LaLuAl2O6 (R32)
functional: DFT-PBEsol
calculated bandgap: 4.8 eV

Hf₂Si₂SO₇ (Cm), shear strain of +3.6% between the [100] and [010] directions
functional: HSE06@PBE
calculated bandgap: 4.9 eV